Crystal & Space group & Case & Theory & Remark & γ$_{surf}$ [J/m^2] \\
\hline
SmPtGe(201) & Pnma, No. 62 & - & DFT-r2SCAN & - & 1.28 \\
Li$_2$BeO$_2$(101) & I-42d, No. 122 & another cut of the same face & DFT-r2SCAN & may be polar & 1.66 \\
ThIrGe3 & Cmmm & (001) surface & r2SCAN+rVV10 & - & 1.84 \\
Ba$_3$InN(221) & Pm-3m, No. 221 & - & DFT-PBE & - & 0.27 \\
CrTiO5 & P4/n & (001) surface, no spin & r2SCAN+rVV10 & - & 0.55 \\
Ba3YTe2Se3 & P63/mcm & (21-30) surface & r2SCAN+rVV10 & - & 0.59 \\
LaCuZnAs$_2$(0001) & P3m1, No. 156 & - & DFT-r2SCAN & may be polar & 0.64 \\
KPt$_3$Si(210) & Pm-3m, No. 221 & - & r2SCAN+rVV10 & perhaps lowered by a distortion & 0.28 \\
Y$_2$Co(211) & I4/mcm, No. 140 & non-spin-polarized & DFT-PBE & - & 0.74 \\
Ti$_5$NiSb$_2$(310) & I4/mcm, No. 140 & - & DFT-r2SCAN & - & 1.45 \\
LuAuIn(11-21) & P-62m, No. 189 & - & r2SCAN+rVV10 & - & 1.35 \\
HfPt2 & Pnma & (101) surface & DFT-r2SCAN & - & 1.87 \\
alpha-hafnium nitride iodide(001) & - & - & r2SCAN+D4 & - & 0.09 \\
Au$_3$Cd(112) & I4/mmm, No. 139 & - & DFT-PBE & - & 0.74 \\
barium disilicide(0001) & P6/mmm, No. 191 & - & DFT-PBE & - & 0.84 \\
Cs$_7$Li$_2$Si$_2$O$_8$(1-10) & P-1, No. 2 & - & DFT-PBE & - & 0.08 \\
YZrSb & P4/nmm & (001) surface & DFT-PBE & - & 0.84 \\
AuGaO$_2$(01-12) & R-3m, No. 166 & - & r2SCAN+rVV10 & - & 1.08 \\
tetragonal PbTiO3 & P4mm & (102) surface & r2SCAN+rVV10 & - & 1.10 \\
TbFe2Si2 & I4/mmm & (103) surface, no spin & DFT-r2SCAN & - & 1.94 \\
Ba$_2$Mo$_3$ReP$_4$(001) & P4$_2$/mcm, No. 132 & - & DFT-PBE & - & 0.60 \\
Sc2RePt & Fm-3m & (311) surface & r2SCAN+rVV10 & - & 1.96 \\
CsSc$_4$Ru$_2$Te(010) & Cmcm, No. 63 & - & DFT-PBE & - & 0.05 \\
Ba2YNbO6 & Fm-3m & (210) surface & DFT-r2SCAN & - & 1.30 \\